DFT results

## P-6m2 GaSe(0001) on P63/mmc BaAgP(0001)
r²SCAN+rVV10 with HSE06 band edges results
valence band offset Ev(film) − Ev(substrate): -1.54 eV
conduction band offset Ec(film) − Ec(substrate): -0.493 eV

## PbTiO3(100) [P4mm]/SnSb2Te4(0001) [R-3m] heterojunction
r²SCAN+rVV10 with HSE06 band edges results
valence band offset Ev(film) − Ev(substrate): -0.988 eV
conduction band offset Ec(film) − Ec(substrate): 1.65 eV